Formula & Space group & Functional & Remark & Result \\
\hline
Li4CeY3Se8 & R-3m & r²SCAN & - & net magnetization 0.0 μ_B/atom \\
K5NbO4Cl2 & Amm2 & r²SCAN & - & computed energy gap 4.6 eV \\
tetragonal ScNbCo$_2$ & P4/mmm, no. 123 & r²SCAN & metallic, and in good metals electrons carry most of the heat & B/G 1.90; speed of sound (longitudinal) 5.81 km s⁻¹; shear-wave speed c$_s$ 3.23 km s⁻¹; v$_m$ 3.59 km s⁻¹; T$_{Debye}$ 432 K; minimum phonon thermal conductivity 1.1 W/(m K) \\
NiRhPd & I4mm & r²SCAN & - & intensity reflection coefficient at 450 nm 68 %; intensity reflection coefficient at 550 nm 74 %; intensity reflection coefficient at 633 nm 74 %; intensity reflection coefficient at 650 nm 74 % \\